First-principles data

| crystal | case | theory | remark | result |
|---|---|---|---|---|
| otherwise hydrogen-covered silicon (001)-(2×1) surface with SB steps in the nonrebonded configuration | reaction SiH4(g) → SiH3* + H* (dissociative adsorption) at two neighbouring atoms of a step's edge (bare Si and bare Si), in-plane supercell area 4.73 nm² | r2SCAN+rVV10 | this method missed its lab check on barriers; a spin crossing wasn't calculated | transition-state energy relative to the adsorbed state 0.17 eV; ΔE‡ measured from the infinitely separated reactants -0.04 eV; reverse barrier 2.24 eV; overall energy barrier (largest rise from any state to a later one) 0.17 eV |
| α-cristobalite SiO2(101) with 4.9 single silanols per nm² | reaction Hf-O-H* + AlMe3 → Hf-O-AlMe2* + CH4 (next cycle's ligand exchange; following O-H* + HfCl4 → O-HfCl3* + HCl and then O-HfCl3* + H2O → O-HfCl2(OH)* + HCl and then O-HfCl2(OH)* + H2O → O-HfCl(OH)2* + HCl and then O-HfCl(OH)2* + H2O → O-Hf(OH)3* + HCl; the grafted Hf is bonded to one O and one OH of the surface), 1.63 nm² cell | ωB97M-V//r2SCAN+rVV10 | r2SCAN+rVV10 missed its lab check on barriers | transition-state energy relative to the adsorbed state 0.78 eV; ΔE‡ measured from the infinitely separated reactants -0.79 eV; reverse activation energy from the adsorbed products 1.52 eV; max(Ej − Ei) over all states i and later states j of the reaction path, including the desorbed state 0.78 eV |